DFT results

We ran PBEsol on HSE06 geometries on a defect pair of a carbon atom occupying an aluminum lattice site and a silicon atom occupying an aluminum lattice site in alpha-alumina (space group R-3c) (charge -1, spin 1/2, about C1 symmetry, nucleus: Al with 6 O at 1.81 to 2.07 Å, 2.82 Å from the atom with the most spin) and found that its quadrupole coupling eQVzz/h of ²⁷Al is 2.51 MHz and its net spin on the atom (in its Voronoi cell) is 0.008 electrons.
When a defect pair of a boron atom occupying an aluminum lattice site and a nitrogen self-interstitial in wurtzite aluminum nitride (charge 0, spin 1/2, about Cs symmetry, nucleus: Al with 4 N at 1.88 to 1.91 Å, 4.21 Å from the atom with the most spin, mean of 2 alike) is calculated with r²SCAN on HSE06 geometries, the quadrupole coupling eQVzz/h of ²⁷Al is 1.64 MHz and the net spin on the atom (in its Voronoi cell) is 0.003 electrons.